* TiTa6Re5 (Cmmm): r²SCAN+rVV10 V/N 16 Å^3/atom
* CeNiB2O6 (R-3, #148), (10-14) surface plane, against: water: band alignment (HSE06, as a correction to r²SCAN+U) band-edge margin for hydrogen production at pH 7 with the HSE06 hybrid functional -0.45 eV, VBM offset below the O₂/H₂O redox level at pH 7 (HSE06) 2.19 eV, limiting driving force for water splitting at pH 7 (HSE06) -0.45 eV
* ζ-Ti4N3, interstitial C atom: r2SCAN (remark: with one N atom pushed out of its site, with the framework broken) binding energy for single-C insertion 1.42 eV
* Mg3Sc9O2 (P-3m1, #164): r2SCAN bulk modulus B 73 GPa
* NiTi2O5 (Cmcm): r2SCAN net magnetic moment μ 0.0 μ_B/atom
* SiO2 (Ibam), Al on Si's site: the study of a defect (r²SCAN, against HSE06's band edges, with one trapped carrier's self-interaction removed) formation energy of the defect with the Fermi level at mid-gap, under growth conditions that favour it 0.39 eV, defect formation energy at mid-gap on the lowest-energy site under the most favorable growth conditions 0.39 eV
* SnBeCu2Te4 (Pmn21, #31): r²SCAN+rVV10 density 5.98 g cm⁻³, formation energy with respect to competing phases 28 meV/atom, cohesive energy of the solid 3.42 eV/atom
* ordered Bi2Te1.5Se1.5 (Cm, #8): optB86b-vdW density 7.59 g cm⁻³, formation energy with respect to competing phases 1 meV/atom
* WRbOBr4 (C2/m, #12): r²SCAN+rVV10 density 5.26 g cm⁻³, formation energy with respect to competing phases 12 meV/atom, cohesive energy of the solid 3.93 eV/atom
* ordered ZnSnSb1.5P0.5 (C2, #5): r2SCAN lowest E_f (antisite pair) 0.55 eV
* Al7Ba2Si (P4mm, #99), (113) surface plane: r2SCAN specific surface energy 0.8 J m-2
* Ni3ZrSi2 (C2/m, #12): r²SCAN, with faces that a learned potential relaxed and DFT didn't E_f (5 nm NP, from slabs relaxed by MLIP, not DFT) -0.525 eV/atom